Computed values

formation of FH2Si–SiH2–OH from SiH2 and FH2Si–OH by insertion by ωB97M-V (PySCF) → binding energy of the pre-reaction complex 58.85 kJ/mol
formation of H3Si–Si(OH)2–PH2 from Si(OH)2 and H3Si–PH2 by insertion by CCSD(T) (Psi4, basis: def2-TZVPD) → binding energy of the pre-reaction complex 12.44 kJ/mol
the insertion of Al(SiH3) into H3Si-Cl by CCSD(T) (Psi4, basis: cc-pV(T+d)Z) → binding energy of the pre-reaction complex 9.55 kJ/mol
reaction in which SiF2 inserts into the bond between H3Si and fluorine by CCSD(T) at the basis limit → binding energy of the pre-reaction complex 12.95 kJ/mol, insertion barrier height 61.26 kJ/mol, overall reaction energy -157.75 kJ/mol
formation of H3Si–AlH–SH from AlH and H3Si–SH by insertion by MP2 (Psi4) → binding energy of the pre-reaction complex 31.10 kJ/mol